## LiNpNSe (R-3m)
r2SCAN results
mean Bader basin volume (Li): 3.4 Å³
mean Bader basin volume (Np): 18.3 Å³
mean Bader basin volume (N): 13.8 Å³
mean Bader basin volume (Se): 34.0 Å³

## AlHg2LiS4 (I-4, No. 82)
HSE06 results
calculated band gap: 2.5 eV